Calculated properties

| Formula | Symmetry | System | Functional | Result |
|---|---|---|---|---|
| La$_2$FeIr$_2$ | #64 | - | r2SCAN | magnetization M 0.00 Bohr magnetons per atom |
| K$_6$LiMg$_4$AlSb$_2$As$_4$ | #21 | - | r2SCAN+rVV10 | shear modulus G 18 GPa; Young's modulus E 45 GPa |
| CoNi$_3$Pt$_2$ | #6 | - | r2SCAN | magnetization M 0.84 Bohr magnetons per atom |
| Cs$_6$Ta$_5$NbBrF$_{35}$ | #1 | - | r2SCAN+rVV10 | energy of the self-trapped hole level above the valence band maximum 3.20 eV; self-trapped hole (STH) binding energy 1.63 eV |
| CaLaNiTaO$_6$ | #4 | - | r2SCAN+U | ΔH$_f$ -3.12 eV/atom |
| V$_3$Se$_4$ | #176 | - | PBEsol | ΔH$_f$ -0.80 eV/atom |
| BaSr$_2$La$_2$YTe$_6$ | #115 | - | r2SCAN+rVV10 | D$_{calc}$ 5.70 g/cm³; energy relative to the most stable decomposition products 70 meV atom⁻¹; atomization energy per atom 4.67 eV/atom; DOS at E$_F$ 0.42 per eV per atom |
| LiCaPrBONTe$_2$ | #5 | - | r2SCAN+rVV10 | D$_{calc}$ 4.66 g/cm³ |
| CaCdBe(SO4)F4 | I-4m2 | (310) surface | r2SCAN | γ$_{surf}$ 0.50 J/m^2 |
| Ag$_7$MnGaSn$_3$Te$_4$Se$_8$ | #1 | - | r2SCAN+rVV10 | B$_0$ 40 GPa |
| Rb$_{13}$K$_4$CuC$_{18}$O$_{18}$N$_{18}$(111) | #5 | - | r2SCAN | γ$_{surf}$ 0.24 J/m^2 |
| Ba2HfTiS6 | P3m1 | - | r2SCAN+rVV10 | D$_{calc}$ 4.81 g/cm³; energy relative to the most stable decomposition products 40 meV atom⁻¹; atomization energy per atom 5.48 eV/atom |